First-principles data

compound, space group, theory, result
indium(III) telluride (010), "Cc, #9", r2SCAN+rVV10, surface energy 0.40 J/m²
ScSbTe₃, "R3m, #160", "HSE06, on the structure from r2SCAN+rVV10", electronic permittivity in HSE06 16.35